Simulation summary

compound	space group	experiment	theory	remark	bulk over shear modulus	longitudinal sound speed [km/s]	transverse sound speed [km/s]	mean sound speed [km/s]	Debye temperature [K]	minimum lattice thermal conductivity [W/(m K)]
bcc Sr	-	Sr (Fm-3m): transverse speed of sound = 1520 m/s, or 1.52 km/s; Sr (fcc, Fm-3m): Debye temperature = 147 K; Sr (α (Cu type, fcc), Fm-3m): longitudinal speed of sound = 2780 m/s	r2SCAN	metallic, and in good metals electrons carry most of the heat	2.65	2.63	1.31	1.47	115	0.20
Ho5P12Ru19	P-62m	-	r2SCAN	metallic, and in good metals electrons carry most of the heat	2.39	6.00	3.11	3.48	423	1.1
Li2CeN2	P-3m1	-	r2SCAN	-	1.74	6.45	3.68	4.09	531	1.5
Au6InGa	P4/mmm	-	r2SCAN	metallic, and in good metals electrons carry most of the heat	15.7	2.98	0.72	0.82	94	0.36
CaGeInPt2	P4/nmm	-	r2SCAN	metallic, and in good metals electrons carry most of the heat	5.21	3.62	1.41	1.60	175	0.48
CoBr2·4H2O	P21/c	-	r2SCAN+U+rVV10	-	1.94	3.40	1.88	2.10	278	0.79
ErFNaO4P	C2/m	-	r2SCAN	-	2.15	6.06	3.25	3.63	475	1.4
Cu2CoGeS4	I-42m	-	r2SCAN	-	2.22	5.50	2.92	3.26	369	0.91
GaPt2Sc	Cmcm	-	r2SCAN	metallic, and in good metals electrons carry most of the heat	3.09	4.25	2.02	2.27	266	0.71
PdZnZr	Cmcm	-	r2SCAN	metallic, and in good metals electrons carry most of the heat	3.13	4.90	2.32	2.61	301	0.80
CuGa5LaNi	Imm2	-	r2SCAN	metallic, and in good metals electrons carry most of the heat	2.01	4.60	2.51	2.80	324	0.81
Ag2CuGaSe4	I-4	-	r2SCAN	metallic, and in good metals electrons carry most of the heat	7.01	3.55	1.23	1.40	145	0.40